Simulation summary

PBE0-D3(BJ)//ωB97X-D3(BJ) predicts that the gas-phase reaction WOCl₄ + H₂O₂ → WO(OOH)Cl₃ + HCl (remark: the same calculation in ωB97M-V missed its lab check on transition metals' reaction enthalpies) has a reaction enthalpy at 298 K of -7.4 kJ/mol.

ωB97M-V//ωB97X-D3(BJ) predicts that the gas-phase abstraction RuCl4 + SiH3 → RuCl3 + SiH3Cl (remark: this method missed its lab check on transition metals' reaction enthalpies; a ground state's spin is unsure) has a reaction enthalpy at 298 K of -231.8 kJ/mol, a Gibbs energy of reaction at 100 °C and 1 bar of -241.2 kJ/mol, a Gibbs energy of reaction at 200 °C and 1 bar of -243.9 kJ/mol, a Gibbs energy of reaction at 300 °C and 1 bar of -246.5 kJ/mol and a Gibbs energy of reaction at 400 °C and 1 bar of -249.1 kJ/mol.

r²SCAN-D4//ωB97X-D3(BJ) predicts that the gas-phase reaction C6H5NH2 + Si(NH2)4 → NH3 + Si(NH2)3(NHC6H5) (second reactant: a molecular model of an amino group; surface modeled: silicon nitride) (remark: not checked against measurements) has a reaction enthalpy at 298 K of -3.6 kJ/mol.

r²SCAN-D4//ωB97X-D3(BJ) gives WOCl₄ + SiH(CH₃)₃ → WH(O)Cl₃ + SiCl(CH₃)₃ (gas-phase ligand exchange) (remark: not checked against measurements) a reaction enthalpy at 298 K of -29.0 kJ/mol.

CCSD(T)//ωB97X-D3(BJ) predicts that the gas-phase ligand exchange CuI + Zn(C2H5)2 → Cu(C2H5) + Zn(C2H5)I (remark: not checked against measurements) has a reaction enthalpy at 298 K of 4.6 kJ/mol.

CCSD(T)//PBE0-D3(BJ) predicts that the gas-phase reaction Sc(OEt)3 + NH3 → Sc(NH2)(OEt)2 + EtOH (remark: not checked against measurements) has a reaction enthalpy at 298 K of 76.9 kJ/mol.

ωB97M(2)//PBE0-D3(BJ) gives the gas-phase reaction Nb(N(CH3)2)5 → Nb(N(CH3)2)4 + N(CH3)2 (remark: not checked against measurements) a reaction enthalpy at 298 K of 232.7 kJ/mol.

PBE0-D3(BJ) predicts that the gas-phase reaction ZrCl3(StBu) → ZrCl3(SH) + Me2C=CH2 (remark: not checked against measurements) has a reaction enthalpy at 298 K of 88.1 kJ/mol and a reaction entropy at 298 K and 1 bar of 193 J/(mol K).

PBE0-D3(BJ) gives the gas-phase reaction Cd(OiPr)2 → CdH(OiPr) + Me2CO (remark: not checked against measurements) a reaction enthalpy at 298 K of 43.0 kJ/mol and a reaction entropy at 298 K and 1 bar of 181 J/(mol K).

PBE0-D3(BJ) predicts that the gas-phase reaction W(NtBu)2(NMe2)2 + H2O → W(NtBu)2(NMe2)(OH) + HNMe2 (remark: not checked against measurements) has a reaction enthalpy at 298 K of -12.6 kJ/mol and a reaction entropy at 298 K and 1 bar of 19 J/(mol K).

PW6B95-D3(BJ)//ωB97X-D3(BJ) gives the reaction of Nb(CH₃O)₅ with Si₂H₆ to form Nb(CH₃O)₄(SiH₃) and SiH₃OCH₃ in the gas phase (remark: not checked against measurements) a reaction enthalpy at 298 K of 22.8 kJ/mol.

PW6B95-D3(BJ)//ωB97X-D3(BJ) predicts that the gas-phase reaction NH3 + Si(OCH3)(OSiH3)3 → CH3OH + Si(NH2)(OSiH3)3 (second reactant: a molecular model of a methoxy group; surface modeled: silica) (remark: not checked against measurements) has a reaction enthalpy at 298 K of 48.1 kJ/mol.

r²SCAN-D4//PBE0-D3(BJ) gives the gas-phase reaction SiF3(StBu) → SiF3(SH) + Me2C=CH2 (remark: not checked against measurements) a reaction enthalpy at 298 K of 79.9 kJ/mol.

ωB97M-V//ωB97X-D3(BJ) gives TiF₄ + Si₂H₆ → TiHF₃ + SiH₃SiH₂F (gas-phase ligand exchange) (remark: not checked against measurements) a reaction enthalpy at 298 K of 73.1 kJ/mol, a Gibbs energy of reaction at 100 °C and 1 bar of 62.4 kJ/mol, a Gibbs energy of reaction at 200 °C and 1 bar of 59.7 kJ/mol, a Gibbs energy of reaction at 300 °C and 1 bar of 57.1 kJ/mol and a Gibbs energy of reaction at 400 °C and 1 bar of 54.5 kJ/mol.

PBE0-D3(BJ)//ωB97X-D3(BJ) predicts that the addition reaction MoO₂F₂ + H₂ → Mo(OH)₂F₂ in the gas phase (remark: not checked against measurements) has a reaction enthalpy at 298 K of 40.5 kJ/mol.

ωB97M-V//ωB97X-D3(BJ) predicts that the gas-phase ligand exchange TiBr4 + BH3 → TiHBr3 + BH2Br (remark: not checked against measurements) has a reaction enthalpy at 298 K of 73.3 kJ/mol, a Gibbs energy of reaction at 100 °C and 1 bar of 59.8 kJ/mol, a Gibbs energy of reaction at 200 °C and 1 bar of 55.7 kJ/mol, a Gibbs energy of reaction at 300 °C and 1 bar of 51.5 kJ/mol and a Gibbs energy of reaction at 400 °C and 1 bar of 47.3 kJ/mol.

ωB97M-V//PBE0-D3(BJ) predicts that the gas-phase reaction SnMe3(tBu) → SnHMe3 + Me2C=CH2 (remark: not checked against measurements) has a reaction enthalpy at 298 K of 84.8 kJ/mol, a Gibbs energy of reaction at 298 K and 1 bar of 33 kJ/mol, a Gibbs energy of reaction at 500 K and 1 bar of -3 kJ/mol and a Gibbs energy of reaction at 700 K and 1 bar of -40 kJ/mol.

CCSD(T)//PBE0-D3(BJ) gives the gas-phase reaction MoO2I → MoO2 + I (remark: not checked against measurements; a large T1 diagnostic) a reaction enthalpy at 298 K of 314.2 kJ/mol.

r²SCAN-D4//PBE0-D3(BJ) gives the gas-phase reaction RuCp2 + HF → RuCpF + CpH (remark: not checked against measurements) a reaction enthalpy at 298 K of 238.7 kJ/mol.

ωB97M-V//ωB97X-D3(BJ) predicts that the gas-phase reaction Si(CH3)2(N(CH3)2)2 + Si(NH2)(OSiH3)3 → Si(CH3)2(N(CH3)2)(NHSi(OSiH3)3) + HN(CH3)2 (second reactant: a molecular model of an amino group on oxide; surface modeled: silicon oxynitride) (remark: not checked against measurements) has a reaction enthalpy at 298 K of -29.2 kJ/mol, a Gibbs energy of reaction at 100 °C and 1 bar of -10.9 kJ/mol, a Gibbs energy of reaction at 200 °C and 1 bar of -6.8 kJ/mol, a Gibbs energy of reaction at 300 °C and 1 bar of -2.8 kJ/mol and a Gibbs energy of reaction at 400 °C and 1 bar of 1.1 kJ/mol.

CCSD(T)//PBE0-D3(BJ) gives the gas-phase reaction SiH3OCH(CH2N(CH3)2)(CH3) → SiH3OC(CH2)(CH3) + HN(CH3)2 (remark: not checked against measurements) a reaction enthalpy at 298 K of 69.5 kJ/mol.

CCSD(T)//ωB97X-D3(BJ) predicts that the gas-phase oxidative addition IrCl(CO)2 + SiH2Cl2 → Ir(SiH2Cl)Cl2(CO)2 (remark: the same calculation in ωB97M-V missed its lab check on transition metals' reaction enthalpies) has a reaction enthalpy at 298 K of -74.5 kJ/mol.

r²SCAN-D4//PBE0-D3(BJ) gives the gas-phase reaction cyclo[CH2CH2CH2CH2CHCH] → cyclo[CCHCH2CH2CH2CH] + H2 (remark: not checked against measurements) a reaction enthalpy at 298 K of 289.5 kJ/mol.

r²SCAN-D4//ωB97X-D3(BJ) predicts that the gas-phase insertion MoO2Br2 + SiF2 → MoO2(SiBrF2)Br (remark: the same calculation in ωB97M-V missed its lab check on transition metals' reaction enthalpies; a species has a lower, rearranged form) has a reaction enthalpy at 298 K of -105.9 kJ/mol.

CCSD(T)//PBE0-D3(BJ) predicts that the gas-phase reaction Ru(dmpd)2 → Ru(CH3C(CH2)CHC(CH2)CH2) + Hdmpd (Hdmpd: 2,4-dimethyl-1,3-pentadiene, dmpd: 2,4-dimethylpentadienyl) (remark: not checked against measurements) has a reaction enthalpy at 298 K of 422.3 kJ/mol.

r²SCAN-D4//PBE0-D3(BJ) predicts that the gas-phase reaction BiH2(SMe) → BiH + MeSH (remark: not checked against measurements; spin-orbit coupling is treated only roughly) has a reaction enthalpy at 298 K of 53.5 kJ/mol.

ωB97M-V//PBE0-D3(BJ) predicts that the gas-phase reaction Co(Me-amd)3 + H2O → Co(OH)(Me-amd)2 + HMe-amd (Me-amd: N,N'-dimethylacetamidinato) (remark: not checked against measurements) has a reaction enthalpy at 298 K of 76.8 kJ/mol, a Gibbs energy of reaction at 298 K and 1 bar of 60 kJ/mol, a Gibbs energy of reaction at 500 K and 1 bar of 46 kJ/mol and a Gibbs energy of reaction at 700 K and 1 bar of 31 kJ/mol.

CCSD(T)//PBE0-D3(BJ) predicts that the gas-phase reaction SnH3(iBu) → SnH4 + Me2C=CH2 (remark: not checked against measurements) has a reaction enthalpy at 298 K of 87.3 kJ/mol.

PBE0-D3(BJ) predicts that the gas-phase reaction Al(CH3)2Cp → Al(CH3)2 + Cp (remark: not checked against measurements) has a reaction enthalpy at 298 K of 326.7 kJ/mol and a reaction entropy at 298 K and 1 bar of 186 J/(mol K).

PBE0-D3(BJ)//ωB97X-D3(BJ) gives the gas-phase reaction MoO₂F₂ + HI → MoO₂FI + HF (remark: the same calculation in ωB97M-V missed its lab check on transition metals' reaction enthalpies) a reaction enthalpy at 298 K of -5.5 kJ/mol.

PW6B95-D3(BJ)//ωB97X-D3(BJ) (ωB97X-V for some structures) predicts that the gas-phase addition RuOF4 + BH3 → RuH(BH2O)F4 (remark: not checked against measurements; spin-contaminated; a species has a lower, rearranged form) has a reaction enthalpy at 298 K of -163.9 kJ/mol.

CCSD(T)//ωB97X-D3(BJ) predicts that the gas-phase ligand exchange Co(CH2CHCH2)(CO)3 + SiH2Cl2 → CoCl(CO)3 + SiH2ClCH2CHCH2 (remark: not checked against measurements; a large T1 diagnostic) has a reaction enthalpy at 298 K of 86.1 kJ/mol.